compound, space group, system, method, remark, result, lab value
Os₅ZnGe₄, P4/mmm, -, DFT (r2SCAN), -, theoretical density 15.70 g/cm3; E_compound − E_competing phases 273 meV per atom; energy of cohesion 5.53 eV/atom; density of states at the Fermi energy 0.53 per eV per atom, -
orthorhombic NdFeO₃, -, -, DFT (r2SCAN), -, theoretical density 6.94 g/cm3; E_compound − E_competing phases -25 meV per atom, "density = 7.007 g/cm³ (perovskite, from unit-cell volume)"
Lu₂NiIn₂Sn₄, Cmmm, -, DFT (r2SCAN), -, calculated energy band gap 0.00 eV, -
rhombohedral K₂Sn₂O₃, R-3m, -, hybrid DFT (HSE06), -, calculated energy band gap 1.64 eV, -
Cu₂CdSiSeS₃, Cm, "neutral Cu vacancy defect (Vac_Cu), Cu-rich", DFT (r2SCAN), -, energy of formation 0.49 eV, -
inverse spinel Zn₂SnO₄, Imma, -, DD-r²SCANH with spin-orbit coupling, -, DD-r²SCANH Eg(min. direct) − Eg(fundamental) 0.00 eV, -
ZrCo₂B₂, I4/mmm, "(112)-oriented surface, no spin", DFT (r2SCAN), -, surface formation energy 2.82 J/m2, -
Lu₃PbC₂, P6₃/mmc, -, DFT (r2SCAN), the magnetic order is undecided, max. atomic moment 0.16 μ_B; spontaneous magnetization 0.05 T; absolute value of the spin polarization at EF 51 %, -
Zr₂Mn₃Ir, R-3m, (20-25)-oriented surface, DFT (r2SCAN), -, surface formation energy 2.20 J/m2, -
GeSb4S8, F-43m, -, hybrid DFT (HSE06), -, calculated Eg^dir 1.91 eV; bandgap calculated with spin–orbit coupling (SOC) 1.39 eV, -
PtGeSe, Pca21, -, an optimally tuned hybrid (PBE-based), -, tuned short-range exact-exchange admixture 17.4 %; spread of the Wannier function used for tuning 5.10 Å², -
Al₁₅ZrW₈O₄₈, P1, -, hybrid DFT (HSE06), -, calculated energy band gap 0.98 eV, -